{"formula": "near-interface hydrogen interstitial in a-HfO₂/ML-WS₂", "case": "0.4 Å into the monolayer WS2 from interface 2, bonded to 1 O at charge +1, bonded to 1 Hf at charge -1", "xc": "HSE06+D3(BJ)", "remark": "one site in one model; one charge is only metastable; this method missed its lab check", "ε(+1/0) − E_VBM (monolayer WS₂) [eV]": 4.27, "transition level below conduction band of monolayer WS2 (+1/0) [eV]": -2.20, "defect level (+1/0) above E_V of a-HfO₂ [eV]": 5.62, "(+1/0) charge transition level below the CBM of amorphous HfO₂ [eV]": -0.07, "ε(+1/-1) − E_VBM (monolayer WS₂) [eV]": 2.60, "transition level below conduction band of monolayer WS2 (+1/-1) [eV]": -0.53}